Calculated properties

| Formula | Space group | Case | Functional | Remark | Result | experiment |
|---|---|---|---|---|---|---|
| KCuC2N2 | #166 | - | PBEsol | - | lowest zone-center optical phonon frequency (negative if imaginary) 53.97 cm⁻¹; one-third of the trace of the high-frequency dielectric tensor 2.413; static refractive index n(0) averaged over directions 1.553; linear birefringence (e-ray index minus o-ray index) 0.248 | KCuC2N2 (P21/c): refractive index 1.589 (at 589 nm, least principal value) |
| CoPd2Zn | P4mm | +0.75% biaxial strain in the (001) plane | PBEsol | - | net magnetization 0.45 μB per atom | - |
| HfZrI4Cl2 | C2 | +1% biaxial strain in the (001) plane | r2SCAN+D3(BJ) | - | cell volume per atom 36.1 Å^3/atom | - |
| MnPt2Cd | #123 | - | PBEsol | - | E_f -0.35 eV atom⁻¹ | - |
| Cr5NiTe8 | #10 | (001)-plane biaxial strain: -1% | PBEsol | - | net magnetization 1.01 μB per atom | - |
| CdZn4S2Se3 | #160 | - | r2SCAN | - | electron effective mass 0.14 m_0 | - |
| CsYbBr3 | Pm-3m | - | PBEsol | doubtful: two programs disagree under PBEsol | cell volume per atom 34.9 Å^3/atom | - |
| Hf2VS2Se4 | P-3m1 | -0.8% uniaxial strain along [0001] | r2SCAN+D3(BJ) | - | mean transverse normal strain 0.065 % | - |